With SCAN+rVV10, we obtain for the neutral V(Ga) defect in ordered Zr2Ga0.5Al0.5 [#124] (24-atom simulation cell, with respect to the elemental phases) (remark: doubtful: it includes the strain energy of another functional's geometry) a formation energy of 2.96 eV.
With hybrid DFT (HSE06), we obtain for CaCO3 [#2] a calculated direct band gap of 7.106 eV.
Calculations on ScZr2Fe [#62] with HSE03 yield a calculated VBM–CBM gap of 0.00 eV.
With rMS-RPBEl, we obtain for a two-dimensional (2D) nanosheet of Li2IrCl6 [#148] (number of layers: 1) an electronic DOS in a window of about ±0.2 eV centered on the Fermi energy of 0.680 states/eV per atom, a spin polarization ratio near the Fermi energy of -92.00 % and a maximum local spin moment of 0.622 Bohr magnetons.
Calculations on BeCu3S4 [#215] with GAM yield an electronic DOS in a window of about ±0.4 eV centered on the Fermi energy of 0.690 states/eV per atom and an energy of mixing ΔE_mix (reference states: BeS and CuS, both in space group F-43m) of 26.36 meV atom⁻¹.
With DFT (r2SCAN), we obtain for the Fe2RhAu(100) surface [#139] (5.7 Å thin film) a net magnetic moment μ of 1.84 Bohr magnetons per atom.
With PBEsol+D3(BJ), we obtain for the ordered Ga0.4Al0.6P(100) surface [#5] (17.3 Å thin film) a valence band maximum below the vacuum level of 5.02 eV.
Calculations on the Mg2Sc2Ag3(0001) surface [#166] (7.1 Å thin film) with hybrid DFT (HSE06) (remark: doubtful: it includes the strain energy of another functional's geometry) yield a surface energy σ of 0.72 J/m^2.